Simulation summary

Ti2TaMoSi4 (space group Pmm2), +1.5% biaxial strain in the (001) plane by PET-OMAD-S (machine-learned potential) => volume 14.9 Å³ per atom
LaPd₂Ge₂ (space group I4/mmm, No. 139), -1.5% uniaxial strain along [001] by DFT (r2SCAN) => density of states within about 0.2 eV of the Fermi level 0.491 states/eV per atom, energy relative to the unstrained cell 1.484 meV/atom, uniaxial stress, positive in tension -1.496 GPa
ZrN (space group P6₃/mmc, No. 194), +1.6% biaxial strain in the (0001) plane, other dimensions held by PET-OMAD-S (machine-learned potential) (remark: without LO-TO splitting) => top optical phonon 618 cm⁻¹
In₂Ga₃Al₃N₈ (space group Pm, No. 6), +0.5% biaxial strain in the (100) plane by PET-OMAD-S (machine-learned potential) => volume 12.1 Å³ per atom